[r²SCAN] YPd3Si2 [C2/m]: formation energy per atom = -0.92 eV/atom
[r²SCAN+rVV10] monoclinic C5H4N2O5Pb [P2_1/c]: energy above the convex hull = 95 meV atom⁻¹, crystal binding energy relative to isolated atoms = 5.16 eV/atom, crystal density = 3.71 g/cm³, formation energy E_f calculated with spin–orbit coupling (SOC) = -0.739 eV/atom
[r²SCAN shifted to the HSE06 gap] tetragonal Na2MnGeS4 [I-4]: refractive index at 589 nm (E ⊥ c) = 2.16, refractive index n in the crystallographic c direction at λ = 589 nm = 2.11
[r²SCAN] triclinic SrHgAs2O7 [P-1]: m* of holes at 4° from the a-axis = 1.0 m0, hole eff. mass (16° from [011]) = 26 m0, hole eff. mass (15° from [01−1]) = 40 m0
[r²SCAN] tetragonal MgAg9Al2 [P4/mmm]: real relative permittivity (n² − k²) at 633 nm = -14, imaginary dielectric function ε_2(633 nm) = 6.9
[r²SCAN] triclinic Sr4Nb2O9 [P-1]: hole effective mass at 3° from the normal to the ac plane = 9.4 m0, m* of holes at 3° from the a-axis = 22 m0
[r²SCAN] tetragonal RuRh4Ga5 [P4/mmm]: shortest Rh–Ga bond length = 2.57 angstrom, shortest Ru–Ga bond length = 2.57 angstrom
[r²SCAN] ScWCr4 [F-43m]: g(E_F) = 0.54 per eV per atom